Computed values

Compound  Symmetry  Case  Theory  Result
ScGe2SbTe5  No. 156  -3% biaxial strain in the (0001) plane, other dimensions held  rev-vdW-DF2  mean nearest-neighbour distance 2.887 angstrom; shortest Sb–neighbor distance in the first coordination shell 2.938 angstrom; longest Sb bond length in the first coordination shell 3.218 angstrom
silicon carbide  No. 156  +1.12% shear strain between [0001] and [1-100]  DFT (PBEsol)  mean nearest-neighbour distance 1.883 angstrom; shortest Si–neighbor distance in the first coordination shell 1.882 angstrom; longest Si bond length in the first coordination shell 1.895 angstrom
FePd3Cu3Al  P-4m2  +2.4% biaxial strain in the (001) plane, other dimensions held  DFT (PBEsol)  mean nearest-neighbour distance 2.648 angstrom; shortest Fe–neighbor distance in the first coordination shell 2.675 angstrom; longest Fe bond length in the first coordination shell 2.738 angstrom
tetragonal perovskite PTO  -  -2.25% uniaxial strain along [001], other dimensions held  DFT (PBE)  mean nearest-neighbour distance 1.993 angstrom; shortest Ti–neighbor distance in the first coordination shell 1.752 angstrom; longest Ti bond length in the first coordination shell 1.752 angstrom
low quartz (silica)  -  +1% biaxial strain in the (0001) plane, other dimensions held  DFT (r2SCAN)  mean nearest-neighbour distance 1.613 angstrom; shortest O–neighbor distance in the first coordination shell 1.613 angstrom; longest O bond length in the first coordination shell 1.617 angstrom
Li6O2ClBr  No. 123  +2% biaxial strain in the (001) plane, other dimensions held  DFT (r2SCAN)  mean nearest-neighbour distance 2.126 angstrom; shortest Li–neighbor distance in the first coordination shell 1.915 angstrom; longest Li bond length in the first coordination shell 1.990 angstrom
TiWS2Se2  -  isolated sheet  DFT (PBEsol)  mean nearest-neighbour distance 2.447 angstrom; separation of the outermost nuclei along the surface normal 3.335 angstrom; lattice parameter a 3.246 angstrom; lattice constant b 5.725 angstrom; mean distance between the titanium site and the 6 closest atoms 2.494 angstrom
SnPtS4  P-3m1  on the lattice of SnPtSe4  rVV10  mean nearest-neighbour distance 2.591 angstrom; mean distance between the sulfur site and the 3 closest atoms 2.591 angstrom
KZnP  No. 194  +2% biaxial strain in the (0001) plane, other dimensions held  DFT (PBE)  mean nearest-neighbour distance 2.779 angstrom; shortest K–neighbor distance in the first coordination shell 3.514 angstrom; longest K bond length in the first coordination shell 3.514 angstrom
Al2Se2Te  No. 160  on the lattice of Ga2Se2Te  PBE+D3(BJ)  mean nearest-neighbour distance 2.603 angstrom; mean distance between the aluminum site and the 6 closest atoms 2.666 angstrom
In2AlBN4  Cm  on the lattice of Ga2AlBN4  DFT (PBEsol)  mean nearest-neighbour distance 1.717 angstrom; mean distance between the indium site and the 4 closest atoms 2.019 angstrom
Nb3WO8  No. 65  +2% biaxial strain in the (010) plane, other dimensions held  DFT (r2SCAN)  mean nearest-neighbour distance 2.025 angstrom; shortest Nb–neighbor distance in the first coordination shell 2.041 angstrom; longest Nb bond length in the first coordination shell 2.154 angstrom